DFT results

We ran r²SCAN on La3Mg3HfTaO12 (space group Ia-3) and found that its magnetization M is 0.00 Bohr magnetons per atom. We ran r²SCAN on Mg19TiO20 (space group Cmmm) and found that its elastic shear modulus is 128 GPa and its Young's modulus of elasticity is 305 GPa. We ran r²SCAN on Pt7Ge (space group I4mm) and found that its K0 is 232 GPa. We ran r²SCAN on CaPbMgTe3 (space group C2/m) and found that its mass density is 5.78 g/cm³, its formation energy ΔEcp relative to the most competing phases is 55 meV/atom and its cohesive energy is 3.34 eV per atom.